First-principles data

With PBEsol, we obtain for neutral antimony on the selenium site (3-fold site) in a sheet of antimony selenide (Sb₂Se₃) (35-atom supercell) (remark: doubtful) a work function of 5.19 eV.

With PBE, we obtain for a (010)-oriented marcasite-type copper diselenide surface (t_film = 12.2 Å) a work function of 4.96 eV.

With PBE, we obtain for a (010)-oriented CrAlB₃ surface [Cm] (t_film = 7.3 Å) (remark: doubtful) a work function of 4.34 eV.

Calculations on a (100)-oriented C38-type manganese aluminum germanide surface (t_film = 7.7 Å) with PBEsol yield a work function of 4.66 eV.

With PBE, we obtain for a (100)-oriented rutile vanadium dioxide surface (t_film = 6.9 Å) a work function of 5.74 eV. In experiments on VO2 (P21/c), the work function is 4.81 eV.

With PBEsol, we obtain for a (010)-oriented PdNiSi₂ surface [Pmmn] (t_film = 8.2 Å) a work function of 4.90 eV.

With PBE, we obtain for a (10-10)-oriented MoNbAs₂ surface [P-3m1] (t_film = 8.6 Å) a work function of 4.54 eV.

Calculations on a (10-10)-oriented HfNbAlC surface [P-3m1] (t_film = 8.3 Å) with r2SCAN yield a work function of 4.01 eV.

With RPBE, we obtain for a 2D form of WReMoS₆ a work function of 3.89 eV.

With PBEsol, we obtain for a (110)-oriented full-Heusler Co₂ZrGa surface (t_film = 8.5 Å) a work function of 4.12 eV.

Calculations on a (010)-oriented TaWMoP₃ surface [Amm2] (t_film = 6.5 Å) with r2SCAN yield a work function of 4.48 eV.

With WC, we obtain for the (010) surface of Ti3CoPd2Ge3 [Amm2] (11.5 Å film) a work function of 3.71 eV.

With LDA, we obtain for the (010) surface of Ni2AuAg [C2/m] (5.5 Å film) a work function of 4.70 eV.

Calculations on a (100)-oriented orthorhombic nickel monosilicide surface [Pnma] (t_film = 10.3 Å) with PBEsol yield a work function of 4.91 eV. Experimentally, NiSi (Pnma) has a work function of 4.82 eV.

Calculations on a (100)-oriented ordered Sc₀.₈Al₀.₂N surface [C2/m] (t_film = 4.5 Å) with HSEsol yield a work function of 3.91 eV.

Calculations on a (111)-oriented Ag₃Pt surface [Pm-3m] (t_film = 9.3 Å) with LDA yield a work function of 5.20 eV.

Calculations on a (11-20)-oriented PbSiGe₂ surface [R3m] (t_film = 8.5 Å) with LDA (remark: doubtful) yield a work function of 4.73 eV.

Calculations on a (001)-cut slab of hafnium disilicide (HfSi₂) (thickness ~9 Å, Ti replacing the outermost Hf atoms) with r2SCAN yield a work function of 4.67 eV.

With r2SCAN, we obtain for a 2D form of ordered ZrSe₁.₅Te₀.₅ [Cm] (2 monolayers) a work function of 5.07 eV.

Calculations on the (010) surface of WVO4 [Cmmm] (6.7 Å film) with PBE yield a work function of 5.64 eV.

Calculations on a sheet of HfTaTe4 [P2/m] (4 layers) with LDA yield a work function of 4.79 eV.

With r2SCAN, we obtain for the (110) surface of B2 RuAl [Pm-3m] (4.2 Å film) a work function of 4.73 eV.

Calculations on a (001)-oriented PtPdTe₄ surface [P2₁/c] (t_film = 13.3 Å) with r²SCAN+rVV10 yield a work function of 4.66 eV.

With PBE, we obtain for a (110)-oriented B2 AlFe surface (t_film = 6.0 Å) a work function of 4.71 eV.

With PBEsol, we obtain for a (11-20)-oriented SrPtZnGa surface [R3m] (t_film = 4.4 Å) a work function of 2.92 eV.

Calculations on a (100)-oriented Ru₃Pt surface [Imm2] (t_film = 6.8 Å) with r2SCAN yield a work function of 4.83 eV.

With optB88-vdW, we obtain for the (010) surface of ReSb4 [P-1] (19.4 Å film) a work function of 4.64 eV.

With LDA, we obtain for a (110)-oriented AlBAs₂ surface [C2/m] (t_film = 7.0 Å) a work function of 4.97 eV.

With PBE+D3(BJ), we obtain for a 2D form of MoReS₄ [Pmma] (layer number N = 1) a work function of 4.51 eV.

Calculations on a (001)-oriented C11b niobium disilicide surface (t_film = 4.1 Å) with PBEsol yield a work function of 4.49 eV. Measurements on NbSi2 (P6222) find a work function of 4.19 eV (298 K).

Calculations on a (111)-oriented L12 NbCo₃ surface [Pm-3m] (t_film = 12.4 Å) with PBE yield a work function of 4.86 eV.

Calculations on a (11-20)-oriented Ti₂CN surface [R-3m] (t_film = 4.5 Å) with LDA yield a work function of 4.12 eV.